Compound; Symmetry; System; Method; Remark; Density of states within about 0.4 eV of the Fermi level [states/eV per atom]
tetragonal TaMo2; I4/mmm; -; r2SCAN; -; 0.445
monoclinic Ge4Bi3InTe10; Pm; neutral vacancy on the germanium sublattice (V_Ge) (site 3 of 4), periodic cell with 36 atoms; HSE06; doubtful: the average over energy may be far from the value at the Fermi level itself, and can even change the other way; 0.208